Crystal & Case & Method & Remark & Result \\
\hline
pristine wurtzite ZnO(10-10) & surface Zn atom (bonded to 3 O, and to Cl of the adsorbate; level with the adsorbate-free surface's top heavy atom; Zn-O 1.89 to 2.00 Å, Zn-adsorbate Cl 2.46 Å) beside reacted HCl (split into Cl (on Zn) and H (on O)), coverage 0.75 per nm² & PBEsol ΔSCF on r2SCAN+rVV10 geometries & its lab check passed, but had no case like this; other products may be lower & binding energy offset of the zinc 2p3/2 photoemission peak from the substrate's own peak 0.34 eV \\
α-cristobalite SiO2(101) surface with 2.4 OSi(CH3)3 and 2.4 OH groups per nm² & Zn atom (in a molecule with no bond to the surface; bonded to 2 C) of intact adsorbed ZnEt2, coverage 0.61 per nm² & HSE06 ΔSCF on r2SCAN+rVV10 geometries & not checked against measurements; one of several forms of this termination & Zn 2p3/2 core-level binding-energy shift relative to Zn with 2 C neighbours in gaseous DEZ -1.64 eV \\